Simulation summary

cubic AlBa2O6Ta (Fm-3m)
functional: DFT-LDA
average electron effective mass: 0.81 m_0